Simulation summary

## CNH* → NH* + C* on Al-terminated θ-CuAl₂(001)
optB88-vdW//rev-vdW-DF2 results
remark: the same calculation in rev-vdW-DF2 missed its lab check
activation energy (Ea) relative to the adsorbed reactant state: 0.93 eV

## AlCl₂(a) → AlCl(a) + Cl(a) on the Cu(111) facet
rev-vdW-DF2 results
remark: this method missed its lab check
activation energy (Ea) relative to the adsorbed reactant state: 0.29 eV